{"formula": "parallel WSe2 bilayer whose stacking order changes from AbA BcB to AbA CaC as one layer slides over the other", "case": "at +4% biaxial strain, sites lettered from the bottom, anions in capitals", "xc": "r2SCAN+rVV10", "remark": "not checked against measurements", "lattice const. (fixed to the 1L value at this strain) [Å]": 3.435, "change in the vacuum-to-vacuum electric potential difference, top minus bottom [mV]": 121.6, "magnitude of ΔP_2D/2 on switching (out-of-plane dipole per unit area) [pC/m]": 0.538, "binding energy between the layers [meV Å⁻²]": 20.36, "barrier height along the sliding path [meV per unit cell]": 17.11, "interlayer sliding barrier per unit area [meV Å⁻²]": 1.674}
{"formula": "multilayer MoS2 (layers: 5, stacking: AbA BcB AbA BaB AbA)", "case": "sites lettered from the bottom, anions in capitals", "xc": "DFT-LDA", "remark": "not checked against measurements", "lattice const. (fixed to the 1L value) [Å]": 3.120, "ΔV (top vacuum − bottom vacuum) [mV]": -0.9, "vertical 2D polarization (up is positive) [pC/m]": -0.008}